Computed values

| Formula | Space group | Case | Theory | Remark | Result |
|---|---|---|---|---|---|
| monoclinic Cd3SeTe2 | #9 | Sb on the Se site, substituted fraction x = 1/6 | r²SCAN+D4 | doubtful: the moment doesn't fit the electron count, so bands are partly filled on this k-mesh | calculated largest spacing between adjacent energy levels near the Fermi level 0.725 eV; calculated HOMO-LUMO energy gap ΔE_HL 0.000 eV |
| tetragonal RhRuTaGe | #119 | - | DFT-PBEsol | - | E_form -0.47 eV atom⁻¹ |
| tetragonal Cu8Co | #139 | - | MEAM (force field) | without LO-TO splitting | ω_max(Γ) 230 1/cm |
| LaScZnIn | P42/mmc | - | DFT (r2SCAN) | - | elastic modulus C33 66.72 GPa; elastic modulus C44 31.75 GPa; Poisson's ratio ν_H in the Hill approximation 0.333; polycrystalline longitudinal sound velocity 3.755 km/s; v_t (polycrystal) 1.879 km/s; Debye temperature from elastic constants 213.8 K |
| rhombohedral Ru2Mo4NbTi | #166 | (11-20) surface plane, 8.8 Å thin film | r²SCAN+D3(BJ)-ATM | - | mean density of states in a window of roughly ±0.2 eV centred on E_F 0.892 states/eV per atom |
| K2TeSe3 | P21/c | - | hybrid DFT (HSE06) | - | a 10.59 Å; b lattice parameter 6.690 Å; c-axis lattice parameter 13.30 Å; ρ_calc 3.217 g/cm^3; average nearest-neighbor distance ⟨d_NN⟩ 2.781 Å; conventional-cell β 104.0 deg |
| tetragonal Mo3Ge2Si4 | #139 | (110) surface plane, 9.1 Å thin film | BEEF-vdW | - | mean density of states in a window of roughly ±0.2 eV centred on E_F 0.502 states/eV per atom |
| triclinic MoLi4O5 | #2 | H on the O site (site 2 of 5), substituted fraction x = 1/20 | DFT-PBEsol | - | energy of substitution 4.01 eV |
| trigonal ZrSc2N3 | #164 | - | PET-MAD-S 1.6 (machine-learned potential) | - | K_0 209 GPa |
| tetragonal Ag2Cs3Cl3Br2 | #139 | - | DFT-PBEsol | - | m_e* 0.31 mₑ |
| TlSe-type In0.5Ga0.5Te | #140 | - | rSCAN | - | calculated HOMO-LUMO energy gap ΔE_HL 0.020 eV |
| Fe2Ge | - | (110) thin film, with a thickness of about 11 Å | hybrid DFT (HSE06) | - | calculated electronic band gap 0.00 eV |
| Al2MnGe | - | (001) thin film, film thickness ~8 Å, plane indexed on the ordered lattice | DFT (LDA) | - | net magnetic moment μ 0.00 μB per atom |
| monoclinic Sc4N2Se3 | #12 | neutral Sc vacancy (11-fold site), 27-atom host supercell | r²SCAN+rVV10 | doubtful | total spin magnetic moment of the cell 1.08 Bohr magnetons |
| monoclinic Ti2TeSe6 | #12 | - | rVV10 | doubtful: the gap is so narrow that the bands may be crossed or inverted | calculated electronic band gap 0.02 eV |
| hexagonal AlCrTaC | #186 | (10-10) surface plane, 12.9 Å thin film | AM05 | - | calculated electronic band gap 0.00 eV |